DFT results

Sc3InGaN5 (space group Cm); HSE (remark: doubtful: it includes the strain energy of another functional's geometry); energy of mixing from Sc3In2N5 and Sc3Ga2N5 in the C2/m structure: 13.34 meV/atom